BaSrFeBiO6 in F-43m; DFT-PBEsol (remark: not the ground state); unit-cell edge length a 8.185 angstrom; density 7.096 g cm⁻³; ⟨dNN⟩ 2.113 angstrom; minimum distance from O to its nearest neighbors 1.873 angstrom; largest O–ligand distance in the first coordination shell 1.873 angstrom
InGaZnO4 in R3m; DFT-PBE (remark: without LO-TO splitting); highest phonon wavenumber at q = 0 (without LO–TO splitting) 601 cm-1
alpha-Co in P63/mmc, 5 GPa; MEAM (force field) (remark: without LO-TO splitting); highest phonon wavenumber at q = 0 (without LO–TO splitting) 284 cm-1
LiScHfZrO6 in I-4; RPBE; directional harmonic mean hole mass ⟨1/mh*⟩⁻¹ 1.292 m_e